First-principles data

According to DFT-HSE06, Al₂In₃N₃Sb₂ (space group R3m, No. 160) has a density of states within about 0.2 eV of the Fermi level of 0.149 states/eV per atom.

At the rVV10 level, Ti₂VS₃Se₃ (space group P3m1, No. 156) shows a density of states within about 0.2 eV of the Fermi level of 0.369 states/eV per atom, a spin polarisation near the Fermi level of 10.38 %, a shear modulus (Hill average) of 25.12 GPa, a Young's modulus (Hill average) of 62.22 GPa, an elastic constant C11 of 116.7 GPa and an elastic constant C12 of 24.51 GPa.

According to LAK, CrTi₂ (space group Cmcm, No. 63) (ε_biax = -1.5% in the (001) plane, all other strains zero) has a density of states within about 0.2 eV of the Fermi level of 1.210 states/eV per atom.

According to LAK, Si₇C (space group Amm2, No. 38) (shear strain of +1.12% between the [100] and [001] directions) has a density of states within about 0.2 eV of the Fermi level of 0.032 states/eV per atom.

At the OFR2 level, Ta3W5 (space group Im-3m) shows a density of states within about 0.2 eV of the Fermi level of 0.491 states/eV per atom.

According to MS-PBEl, Ge₂Si₃C₃ (space group P3m1, No. 156) (shear strain of +4.5% between the [112̄0] and [11̄00] directions) has a density of states within about 0.2 eV of the Fermi level of 0.229 states/eV per atom, an energy relative to the unstrained cell of 8.793 meV/atom and a shear stress of 4.968 GPa.

According to DFT-PBEsol, IrTi₂Si₃ (space group P4/mmm, No. 123) (fixed Ru₂IrSi₃ cell) has a density of states within about 0.2 eV of the Fermi level of 0.854 states/eV per atom, a Drude plasma energy (mean over directions) of 4.513 eV, a Drude plasma energy (in the basal plane) of 4.816 eV, a Drude plasma energy (along c) of 3.838 eV, a resistivity times mean free path, ρλ (mean over directions) of 9.564 10⁻¹⁶ Ω m² and a resistivity times mean free path, ρλ (in the basal plane) of 8.210 10⁻¹⁶ Ω m².

At the DFT-HSE06 level, WRuP₂ (space group P6₃/mmc, No. 194) shows a density of states within about 0.2 eV of the Fermi level of 0.311 states/eV per atom, a shear modulus (Hill average) of 105.5 GPa, a Young's modulus (Hill average) of 277.9 GPa, an elastic constant C11 of 324.3 GPa, an elastic constant C12 of 208.9 GPa and an elastic constant C13 of 184.7 GPa.

According to DFT-r2SCAN, WSi₂C₃ (space group Imm2, No. 44) (ε = +1.5% along [001], all other strain components zero) has a density of states within about 0.2 eV of the Fermi level of 0.367 states/eV per atom, an energy relative to the unstrained cell of 2.778 meV/atom and a uniaxial stress, positive in tension of 5.165 GPa.

At the DFT-PBEsol level, Co3Ga2Ge (space group Cmmm) (+1.2% shear strain between [100] and [001]) shows a density of states within about 0.2 eV of the Fermi level of 0.487 states/eV per atom, a spin polarisation near the Fermi level of 37.40 %, a largest spin moment on one atom of 0.535 μB, an energy relative to the unstrained cell of 0.465 meV/atom and a shear stress of 1.070 GPa.

At the r2SCAN+SOC level, PtCo₂Fe (space group P4/mmm, No. 123) shows a density of states within about 0.2 eV of the Fermi level of 0.742 states/eV per atom, a largest spin moment on one atom of 3.126 μB and a largest orbital moment on one atom, in size of 0.074 μB.

According to DFT-PBEsol, BiPb₂Cd₂As₃ (space group C2, No. 5) has a density of states within about 0.2 eV of the Fermi level of 0.117 states/eV per atom, a shear modulus (Hill average) of 14.51 GPa, a Young's modulus (Hill average) of 38.73 GPa, a Poisson's ratio (Hill average) of 0.334, a longitudinal speed of sound in a polycrystal of 2.924 km/s and a transverse speed of sound in a polycrystal of 1.459 km/s.

At the DFT-PBEsol level, SnZn₂In₃ (space group P4/mmm, No. 123) (fixed Mg₃Zn₂Sn cell) shows a density of states within about 0.2 eV of the Fermi level of 0.401 states/eV per atom.

According to DFT-PBEsol, GaSc₃ (space group I4/mmm, No. 139) has a density of states within about 0.2 eV of the Fermi level of 1.212 states/eV per atom, a mean Fermi velocity of 1.805 10⁵ m/s, a Drude plasma energy (mean over directions) of 2.729 eV, a Drude plasma energy (along c) of 3.239 eV, a resistivity times mean free path, ρλ (mean over directions) of 17.00 10⁻¹⁶ Ω m² and a resistivity times mean free path, ρλ (in the basal plane) of 21.11 10⁻¹⁶ Ω m².

According to DFT-r2SCAN, Sc₃Te₂Se (space group P3̄m1, No. 164) (ε = -4.5% along [0001], all other strain components zero) has a density of states within about 0.2 eV of the Fermi level of 0.665 states/eV per atom, an energy relative to the unstrained cell of 16.30 meV/atom and a uniaxial stress, positive in tension of -5.111 GPa.

At the DFT (LDA) level, WNbSSe₃ (space group P3m1, No. 156) shows a density of states within about 0.2 eV of the Fermi level of 0.466 states/eV per atom.

According to BEEF-vdW, RhFrF₆ (space group R3̄, No. 148) has a density of states within about 0.2 eV of the Fermi level of 0.961 states/eV per atom, a spin polarisation near the Fermi level of -100 % and a largest spin moment on one atom of 1.179 μB.

At the DFT (LDA) level, PtPdIr₈ (space group P4/m, No. 83) shows a density of states within about 0.2 eV of the Fermi level of 1.103 states/eV per atom.

At the DFT-HSE06 level, GaScAg (space group P6₃/mmc, No. 194) shows a density of states within about 0.2 eV of the Fermi level of 0.483 states/eV per atom.

At the AM05 level, VIr2Zn (space group P4/mmm) (+2% biaxial strain in the (001) plane) shows a density of states within about 0.2 eV of the Fermi level of 0.772 states/eV per atom, a mean Fermi velocity of 4.748 10⁵ m/s and a mean in-plane stress, positive in tension of 5.179 GPa.

At the DFT-PBEsol level, AgZn (space group P4/nmm, No. 129) shows a density of states within about 0.2 eV of the Fermi level of 0.251 states/eV per atom, a Drude plasma energy (mean over directions) of 8.998 eV, a Drude plasma energy (in the basal plane) of 9.042 eV, a Drude plasma energy (along c) of 8.909 eV, a resistivity times mean free path, ρλ (mean over directions) of 8.441 10⁻¹⁶ Ω m² and a resistivity times mean free path, ρλ (in the basal plane) of 8.301 10⁻¹⁶ Ω m².

According to AM05, LaCu2Zn2 (space group I4/mmm) (+3% biaxial strain in the (110) plane, other dimensions held) has a density of states within about 0.2 eV of the Fermi level of 0.664 states/eV per atom, an energy relative to the unstrained cell of 16.13 meV/atom and a mean in-plane stress, positive in tension of 4.531 GPa.

According to DFT-r2SCAN, CuNiPtSc (space group Pmmm, No. 47) has a density of states within about 0.2 eV of the Fermi level of 0.235 states/eV per atom, a mean Fermi velocity of 3.927 10⁵ m/s, a Drude plasma energy (mean over directions) of 3.074 eV and a resistivity times mean free path, ρλ (mean over directions) of 29.12 10⁻¹⁶ Ω m².

At the r2SCAN+SOC level, Ag₂TiHf (space group P4mm, No. 99) shows a density of states within about 0.2 eV of the Fermi level of 0.543 states/eV per atom and a mean Fermi velocity of 4.221 10⁵ m/s.

At the DFT-PBEsol level, HfTiAg (space group P4/nmm) shows a density of states within about 0.2 eV of the Fermi level of 0.487 states/eV per atom, a shear modulus (Hill average) of 52.11 GPa, a Young's modulus (Hill average) of 137.2 GPa, an elastic constant C11 of 196.7 GPa, an elastic constant C12 of 67.63 GPa and an elastic constant C13 of 108.8 GPa.

At the DFT-r2SCAN level, NbSi (space group Cmcm, No. 63) shows a density of states within about 0.2 eV of the Fermi level of 0.507 states/eV per atom, a mean Fermi velocity of 5.495 10⁵ m/s, a shear modulus (Hill average) of 106.2 GPa, a Young's modulus (Hill average) of 270.1 GPa, a Poisson's ratio (Hill average) of 0.271 and a longitudinal speed of sound in a polycrystal of 7.180 km/s.

At the DFT-r2SCAN level, Ti₂ZrLuP₂ (space group I4mm, No. 107) shows a density of states within about 0.2 eV of the Fermi level of 0.669 states/eV per atom.

At the DFT-HSE06 level, GaCr₂ (space group I4/mmm, No. 139) shows a density of states within about 0.2 eV of the Fermi level of 0.442 states/eV per atom, a mean Fermi velocity of 5.027 10⁵ m/s, a shear modulus (Hill average) of 129.5 GPa, a Young's modulus (Hill average) of 323.1 GPa, an elastic constant C11 of 403.9 GPa and an elastic constant C12 of 127.6 GPa.

At the DFT-PBEsol level, Ba3AlO (space group Pm-3m) shows a density of states within about 0.2 eV of the Fermi level of 0.943 states/eV per atom, a shear modulus (Hill average) of 18.18 GPa, a Young's modulus (Hill average) of 46.88 GPa, an elastic constant C11 of 59.88 GPa, an elastic constant C12 of 25.72 GPa and an elastic constant C44 of 18.95 GPa.

According to HSEsol, TiTa2C2 (space group Immm) has a density of states within about 0.2 eV of the Fermi level of 0.322 states/eV per atom, a shear modulus (Hill average) of 135.5 GPa, a Young's modulus (Hill average) of 344.2 GPa, a Poisson's ratio (Hill average) of 0.270, a longitudinal speed of sound in a polycrystal of 6.081 km/s and a transverse speed of sound in a polycrystal of 3.415 km/s.

According to DFT-HSE06, Ca2Sn2SbP (space group P4mm) has a density of states within about 0.2 eV of the Fermi level of 0.215 states/eV per atom.

According to DFT-HSE06, AgTi₂H₂ (space group I4/mmm, No. 139) (fixed Ti₂FeH₂ cell) has a density of states within about 0.2 eV of the Fermi level of 0.645 states/eV per atom.